[r2SCAN+rVV10] trisilylamine adsorbed on hydroxylated wurtzite ZnO(0001), with 5.6 bridging OH per nm², coverage 0.92 per nm², intact (remark: the slab has an unscreened polarization field; at best metastable, as a reacted form is lower in r2SCAN+rVV10; a bond of the surface opens): shortest adsorbate–surface N–Zn distance = 2.14 Å, shortest adsorbate–surface Si–O distance = 1.75 Å, shortest adsorbate–surface H–Zn distance = 1.74 Å, largest adsorption-induced change in Si-H bond length = 0.226 Å, largest adsorption-induced change in Si-N bond length = 0.072 Å